Simulation summary

PbCdTe2 (space group R-3m, no. 166) was studied in r2SCAN+rVV10, where its total magnetic moment per atom equals 0.00 μB/atom. In2(CN2)3 (space group R-3c, no. 167) was studied in DFT-HSE06, where its calculated smallest valence-to-conduction band separation at the same k-point equals 3.38 eV, its bandgap calculated with spin–orbit coupling (SOC) equals 3.38 eV, its theoretical density equals 3.73 g/cc and its energy above the convex hull of competing phases equals 77 meV atom⁻¹. Within DFT-HSE06, Ti4SnO10 (space group P-1, no. 2) is found to have a calculated smallest valence-to-conduction band separation at the same k-point of 3.45 eV and a bandgap calculated with spin–orbit coupling (SOC) of 3.45 eV. A Ga substitutional on Ge in ordered Sn0.875Ge0.125O2 (space group Immm, no. 71) was studied in r2SCAN, against HSE06's band edges, where its acceptor energy level EA measured from the top of the valence band equals 0.83 eV and its depth ΔE of the deepest defect level from the closer of Ec and Ev equals 0.83 eV. Sc3Se2S2 (space group Cmmm, no. 65) was studied in DFT-r2SCAN, where its ΔEf equals -2.09 eV atom⁻¹. Within DFT-r2SCAN, the BaAuSb(11-24) surface (space group P6_3/mmc, no. 194) is found to have an ionisation energy of 3.50 eV. Rh2CrSn (space group I4/mmm, no. 139) was studied in DFT-r2SCAN, where its ΔEf equals -0.41 eV atom⁻¹. Within r2SCAN+rVV10, the Ca3Bi2O(130) surface (space group Cmcm, no. 63) is found to have a WF of 3.83 eV. Sm3Pd2Ge3 (space group Cmcm, no. 63) was studied in DFT-r2SCAN (remark: 4f moments left out), where its total magnetic moment per atom equals 0.00 μB/atom. Within DFT-r2SCAN, Li4Ag3 (space group Immm, no. 71) is found to have a total magnetic moment per atom of 0.00 μB/atom. Bi3CoNb12O36 (space group P1, no. 1) was studied in DFT-r2SCAN, where its bulk modulus equals 50 GPa. The (110) surface of Ta4FeSi (space group P4/mcc) was studied in DFT-r2SCAN, where its r2SCAN energy change on adsorption of H2O without dissociation equals -1.09 eV. Within DFT-r2SCAN, the CaFe2SiC(001) surface (space group Cmcm, no. 63) is found to have a WF of 3.21 eV. Within r2SCAN+rVV10, the YZrRu2(212) surface (space group P4/mmm, no. 123) is found to have a WF of 3.44 eV. A B substitutional on C in Al4C2SeS (space group I-4, no. 82) was studied in the study of a defect (r2SCAN, along one configuration coordinate), where its Huang–Rhys parameter S of the defect center equals 8.2 and its RT width of the acceptor PL band equals 0.40 eV. Within DFT-r2SCAN, CoNiSi4 (space group Fd-3m, no. 227) is found to have an average formation energy E_f for a vacancy set of 1.88 eV.